Computed values

| Compound | Symmetry | Functional | Result |
|---|---|---|---|
| BaN2H6Br2 | R-3m, No. 166 | r2SCAN+rVV10 | barium 5p occupation number per atom 6.0; barium 5p band centre (filled states only, valence band top at zero) -11.12 eV; nitrogen 2p occupation number per atom 4.4; nitrogen 2p band centre (filled states only, valence band top at zero) -4.33 eV; hydrogen 1s occupation number per atom 0.5; hydrogen 1s band centre (filled states only, valence band top at zero) -6.04 eV |
| Mo2CrRbO8 | P-3m1, No. 164 | r2SCAN+U | rubidium 4p occupation number per atom 6.0; rubidium 4p band centre (filled states only, valence band top at zero) -8.87 eV; chromium 3d occupation number per atom 4.0; chromium 3d band centre (filled states only, valence band top at zero) -2.20 eV; molybdenum 4d occupation number per atom 3.4; molybdenum 4d band centre (filled states only, valence band top at zero) -4.43 eV |
| V2Ba3S8 | R-3m, No. 166 | r2SCAN+rVV10 | barium 5p occupation number per atom 6.0; barium 5p band centre (filled states only, valence band top at zero) -12.33 eV; vanadium 3d occupation number per atom 3.7; vanadium 3d band centre (filled states only, valence band top at zero) -2.55 eV; sulfur 3p occupation number per atom 4.8; sulfur 3p band centre (filled states only, valence band top at zero) -2.07 eV |
| Ga3V2Ti3 | P63/mcm, No. 193 | r²SCAN | titanium 3d occupation number per atom 2.8; DOS-weighted average of E − E_F over occupied Ti 3d states -1.20 eV; vanadium 3d occupation number per atom 3.9; DOS-weighted average of E − E_F over occupied V 3d states -1.37 eV; gallium 4s occupation number per atom 1.2; DOS-weighted average of E − E_F over occupied Ga 4s states -6.61 eV |
| Sc3AsN | Cmcm | r²SCAN | nitrogen 2p occupation number per atom 4.2; DOS-weighted average of E − E_F over occupied N 2p states -4.01 eV |
| Pt6Ni3LaCa2 | R-3m, No. 166 | r²SCAN | platinum 5d occupation number per atom 9.1; DOS-weighted average of E − E_F over occupied Pt 5d states -3.53 eV |
| Y6As2P3Te | C2/m, No. 12 | r²SCAN | yttrium 4d occupation number per atom 2.0; arsenic 4s occupation number per atom 1.5; DOS-weighted average of E − E_F over occupied As 4s states -10.80 eV; arsenic 4p occupation number per atom 4.0; DOS-weighted average of E − E_F over occupied As 4p states -2.66 eV; phosphorus 3p occupation number per atom 4.0 |
| TlSb(CO3)2 | C2/c | r2SCAN+rVV10 | antimony 5p occupation number per atom 1.4; antimony 5p band centre (filled states only, valence band top at zero) -3.80 eV; carbon 2p occupation number per atom 1.4; carbon 2p band centre (filled states only, valence band top at zero) -6.06 eV; oxygen 2p occupation number per atom 4.7; oxygen 2p band centre (filled states only, valence band top at zero) -3.42 eV |
| Y2Ir4AlSn3 | P-4m2 | r²SCAN | tin 5s occupation number per atom 1.3; DOS-weighted average of E − E_F over occupied Sn 5s states -8.45 eV; tin 5p occupation number per atom 2.8; DOS-weighted average of E − E_F over occupied Sn 5p states -3.80 eV |
| VCaTeO6 | P-31c, No. 163 | r²SCAN | oxygen 2p occupation number per atom 5.0; oxygen 2p band centre (filled states only, valence band top at zero) -3.97 eV |
| Ti2SnS | R3m | r²SCAN | titanium 3d occupation number per atom 3.1; DOS-weighted average of E − E_F over occupied Ti 3d states -2.31 eV; tin 5s occupation number per atom 1.5; DOS-weighted average of E − E_F over occupied Sn 5s states -7.74 eV; tin 5p occupation number per atom 2.9; DOS-weighted average of E − E_F over occupied Sn 5p states -2.98 eV |
| RhIBr2 | C2/m, No. 12 | r2SCAN+rVV10 | rhodium 4d occupation number per atom 7.9; rhodium 4d band centre (filled states only, valence band top at zero) -2.46 eV; iodine 5p occupation number per atom 5.0; iodine 5p band centre (filled states only, valence band top at zero) -2.58 eV; bromine 4p occupation number per atom 5.2; bromine 4p band centre (filled states only, valence band top at zero) -3.11 eV |
| Ga3Zn4PtSr2 | P-4m2, No. 115 | r²SCAN | gallium 4p occupation number per atom 3.2; DOS-weighted average of E − E_F over occupied Ga 4p states -2.36 eV |
| RhNdGe | Pnma, No. 62 | r²SCAN | germanium 4p occupation number per atom 2.8; DOS-weighted average of E − E_F over occupied Ge 4p states -3.04 eV |
| Nb3MgSe6 | P6322, No. 182 | r²SCAN | niobium 4d occupation number per atom 4.2; DOS-weighted average of E − E_F over occupied Nb 4d states -2.59 eV; selenium 4p occupation number per atom 4.5; DOS-weighted average of E − E_F over occupied Se 4p states -3.39 eV |
| CoHf3Y3Te2 | P-62m, No. 189 | r²SCAN | yttrium 4d occupation number per atom 2.3; DOS-weighted average of E − E_F over occupied Y 4d states -2.12 eV; hafnium 5d occupation number per atom 3.1; DOS-weighted average of E − E_F over occupied Hf 5d states -1.60 eV; cobalt 3d occupation number per atom 7.8; DOS-weighted average of E − E_F over occupied Co 3d states -1.92 eV |
| C10H10AuN2O2S8 | P21/c, No. 14 | r2SCAN+rVV10 | carbon 2p occupation number per atom 2.5; DOS-weighted average of E − E_F over occupied C 2p states -6.17 eV; oxygen 2p occupation number per atom 4.7; DOS-weighted average of E − E_F over occupied O 2p states -4.43 eV; sulfur 3p occupation number per atom 4.1; DOS-weighted average of E − E_F over occupied S 3p states -3.68 eV |
| In3RhBa | Cmmm, No. 65 | r²SCAN | indium 5p occupation number per atom 2.2; DOS-weighted average of E − E_F over occupied In 5p states -2.71 eV |
| C9H8N12O8 | P-1 | r2SCAN+rVV10 | carbon 2p occupation number per atom 2.4; carbon 2p band centre (filled states only, valence band top at zero) -5.32 eV; hydrogen 1s occupation number per atom 0.6; hydrogen 1s band centre (filled states only, valence band top at zero) -7.12 eV; oxygen 2p occupation number per atom 4.3; oxygen 2p band centre (filled states only, valence band top at zero) -3.52 eV |
| Zn3PdY3Ge2 | P-62m, No. 189 | r²SCAN | yttrium 4d occupation number per atom 2.3; DOS-weighted average of E − E_F over occupied Y 4d states -2.38 eV; palladium 4d occupation number per atom 9.4; DOS-weighted average of E − E_F over occupied Pd 4d states -3.31 eV; zinc 3d occupation number per atom 10; DOS-weighted average of E − E_F over occupied Zn 3d states -7.30 eV |
| AuAgMgSr | R3m, No. 160 | r²SCAN | silver 4d occupation number per atom 9.9; DOS-weighted average of E − E_F over occupied Ag 4d states -5.22 eV; gold 5d occupation number per atom 9.8; DOS-weighted average of E − E_F over occupied Au 5d states -4.84 eV |
| MnTiGe | Pnma, No. 62 | r²SCAN | germanium 4p occupation number per atom 3.4; DOS-weighted average of E − E_F over occupied Ge 4p states -3.51 eV |
| benzenesulfonamide (C6H7NO2S) | Pc, No. 7 | r2SCAN+rVV10 | carbon 2p occupation number per atom 2.9; carbon 2p band centre (filled states only, valence band top at zero) -4.03 eV; hydrogen 1s occupation number per atom 0.6; hydrogen 1s band centre (filled states only, valence band top at zero) -5.61 eV; oxygen 2p occupation number per atom 4.8; oxygen 2p band centre (filled states only, valence band top at zero) -3.07 eV |
| PuCe3O8 | R-3m, No. 166 | r2SCAN+U | cerium 5d occupation number per atom 1.3; cerium 5d band centre (filled states only, valence band top at zero) -3.40 eV; cerium 4f occupation number per atom 0.8; cerium 4f band centre (filled states only, valence band top at zero) -1.84 eV; plutonium 6d occupation number per atom 1.3; plutonium 6d band centre (filled states only, valence band top at zero) -3.50 eV |
| PbAgBr4 | P21/c, No. 14 | r2SCAN+rVV10 | silver 4d occupation number per atom 9.7; DOS-weighted average of E − E_F over occupied Ag 4d states -3.32 eV; lead 6s occupation number per atom 1.9; DOS-weighted average of E − E_F over occupied Pb 6s states -6.77 eV; lead 6p occupation number per atom 1.4; bromine 4p occupation number per atom 5.4 |
| ZnBa2Sb2 | Ibam, No. 72 | r2SCAN+rVV10 | barium 5p occupation number per atom 6.0; barium 5p band centre (filled states only, valence band top at zero) -13.65 eV; zinc 3d occupation number per atom 10; zinc 3d band centre (filled states only, valence band top at zero) -7.26 eV; antimony 5s occupation number per atom 1.8; antimony 5s band centre (filled states only, valence band top at zero) -8.62 eV |
| Na3CmV2O8 | P21/c | r²SCAN | Cm 6d electron count per atom (filled states) 1.1; center of gravity of occupied Cm 6d states relative to the valence band edge E_v -3.39 eV; Cm 5f electron count per atom (filled states) 7.1; center of gravity of occupied Cm 5f states relative to the valence band edge E_v -0.70 eV; vanadium 3d occupation number per atom 3.0; vanadium 3d band centre (filled states only, valence band top at zero) -3.69 eV |
| ReThBr | P-3m1, No. 164 | r2SCAN+rVV10 | bromine 4p occupation number per atom 5.3; DOS-weighted average of E − E_F over occupied Br 4p states -4.89 eV |
| La8CoZn2 | C2/m | r²SCAN | lanthanum 5d occupation number per atom 2.4; DOS-weighted average of E − E_F over occupied La 5d states -1.18 eV; lanthanum 4f occupation number per atom 0.1; DOS-weighted average of E − E_F over occupied La 4f states -0.83 eV; cobalt 3d occupation number per atom 7.8; DOS-weighted average of E − E_F over occupied Co 3d states -1.95 eV |
| PtRh4La7 | Cm, No. 8 | r²SCAN | platinum 5d occupation number per atom 8.9; DOS-weighted average of E − E_F over occupied Pt 5d states -3.84 eV |
| MnPd7Ge2 | I4/mmm | r²SCAN | germanium 4p occupation number per atom 2.7; DOS-weighted average of E − E_F over occupied Ge 4p states -4.34 eV |
| LaLi2SbSe4 | Imma, No. 74 | r2SCAN+rVV10 | selenium 4p occupation number per atom 4.8; selenium 4p band centre (filled states only, valence band top at zero) -2.27 eV |